Calculated properties

At the r²SCAN level, BiScO3 in R3c shows a theoretical VBM–CBM gap of 3.5 eV.
At the PET-MAD-S 1.6+D3(BJ) (machine-learned potential) level, WSSe in P-3m1 shows a compression modulus of 54 GPa.
According to B3LYP, SnTiPb2O6 in Pmm2, No. 25 (biaxially strained by -1% in the (001) plane) has a theoretical VBM–CBM gap of 3.4 eV.
At the GFN1-xTB (tight binding) level, SnSi5Ge5C in Cm shows a mean atomic volume of 21 Å³ per atom.
According to CHGNet 0.3.0 (machine-learned potential), c-BN (biaxially strained by -1% in the (001) plane) has a total energy per atom referenced to zero strain of 1.703 meV/atom and an average in-plane stress (tensile positive) of -4.875 GPa.
At the r2SCAN+D3(BJ) level, In4Se3S in P3m1 shows a conduction-band effective mass of 0.13 m₀.
According to PET-OMat-S (machine-learned potential), WTiCS in P-6m2, No. 187 has a mean atomic volume of 13 Å³ per atom.
According to PBE+D3(BJ), S in C2/m, No. 12 has a ρ of 3.116 g cm⁻³, a nearest-neighbor distance averaged over all atoms of 2.357 Å, a lattice parameter a of 6.322 Å, a lattice parameter b of 3.463 Å, a c of 4.694 Å and an angle β between the conventional lattice vectors a and c of 93.93 degrees. When S (octahedral (orthorhombic), Fddd) is measured, the density is 2.07 g/cm³ (273 K).
At the HSE06@PBE level, alpha-Bi2SeO5 in Aem2 shows a theoretical VBM–CBM gap of 3.9 eV.
According to GGA-PBEsol, Li4SrSe2I2 in P4/mmm has a mean atomic volume of 27 Å³ per atom.
According to DFT-LDA, Hf2Pb3C3Sn2 in R3m, No. 160 (under 4 GPa) has a D(E) averaged from about 0.2 eV below to about 0.2 eV above E_F of 0.507 states/eV per atom.
According to GGA-PBE, B4 ZnO (+1% strain along [11-20], no Poisson relaxation) has a total energy per atom referenced to zero strain of 0.703 meV/atom and a σ (uniaxial, tension positive) of 1.867 GPa.
At the DFT-LDA level, Si2CGe in P-4m2, No. 115 (biaxially strained by +1% in the (001) plane) shows a D(E) averaged from about 0.2 eV below to about 0.2 eV above E_F of 0.176 states/eV per atom, a total energy per atom referenced to zero strain of 1.969 meV/atom and an average in-plane stress (tensile positive) of 1.943 GPa.
At the GGA-PBE level, Be2LiSiGe in P4/nmm, No. 129 (biaxially strained by -1% in the (001) plane) shows a total energy per atom referenced to zero strain of 1.319 meV/atom and an average in-plane stress (tensile positive) of -1.687 GPa.
At the GFN1-xTB (tight binding) level, In2PAs in R-3m, No. 166 (remark: without LO-TO splitting) shows a highest Γ-point phonon frequency of 284 1/cm.
At the TPSS level, SnCuO3 in R-3, No. 148 (remark: not the ground state) shows a net spin moment of 0.0 μ_B/atom.
At the DFT-LDA level, In3Al2P5 in R3m shows a conduction-band effective mass of 0.10 m₀.
At the GGA-PBEsol level, Fe2Li2PAs in P4mm, No. 99 shows an E_f of -0.6 eV per atom.
According to r²SCAN, Hf2GeSiTe2 in P-4m2, No. 115 (remark: doubtful: it relaxed to a cell whose proportions differ from the given one's by over 8%) has a theoretical VBM–CBM gap of 0.0 eV.
According to MACE-MPA-0+D3(BJ) (machine-learned potential), SiTeO4 in Cmmm, No. 65 has a compression modulus of 226 GPa.
At the GGA-PBE level, GeSi5C6 in P3m1 (+3% uniaxial strain along [11-20]) shows a conduction-band effective mass of 0.40 m₀.
According to GFN1-xTB (tight binding), Al4P3As in Amm2, No. 38 has a compression modulus of 70 GPa.
At the SCAN level, GaFe3B in Pm-3m, No. 221 (treated as non-magnetic) (remark: doubtful: it includes the strain energy of another functional's geometry) shows a ΔE relative to the FM-initialized calculation of 416.6 meV per Fe atom.
At the MACE-MPA-0 (machine-learned potential) level, InGaBi2S6 in P-6m2, No. 187 shows a mean atomic volume of 25 Å³ per atom.